Simulation summary

Formula	Functional	Remark	Adatom-surface atom exchange rate per path at 25 °C [s⁻¹]	Adatom-surface atom exchange rate per path at 100 °C [s⁻¹]	Adatom-surface atom exchange rate per path at 250 °C [s⁻¹]	Adatom-surface atom exchange rate per path at 400 °C [s⁻¹]
a single Pt adatom on Au(111) under 3% of biaxial tension	transition-state theory on PBEsol with r2SCAN+rVV10's prefactor	not checked against measurements; the prefactor is assumed, and may be tenfold off	250	26000	5e+06	9.2e+07
Si adatom on Zr(0001)	transition-state theory on RPBE with PBEsol's prefactor	the same calculation in r2SCAN+rVV10 missed its lab check on barriers; probably depends on the cell's size; the program warned about an electronic state; the slab's magnetism may be an artefact; the prefactor is assumed, and may be tenfold off	11	2500	1.2e+06	3.9e+07
single Co adatom on the Cu(100) surface whose outermost layer is one-quarter Mn	transition-state theory on RPBE with PBEsol's prefactor	not checked against measurements; the added element's arrangement is assumed; the prefactor is assumed, and may be tenfold off	3.4	920	550000	1.9e+07
Au adatom on Al(100)	transition-state theory on RPBE with r2SCAN+rVV10's prefactor	the same calculation in r2SCAN+rVV10 missed its lab check on barriers; the prefactor is assumed, and may be tenfold off	240000	6.4e+06	2.7e+08	2.2e+09